DFT results

PBE+U run on K2VGe3O9 (P63/m) finished: cell parameter a = 7.004 Å, lattice parameter c = 10.43 Å
DFT-LDA run on Mo4S3Te5 (Cm) (remark: doubtful: it includes the strain energy of another functional's geometry) finished: formation energy per atom = -0.6 eV atom⁻¹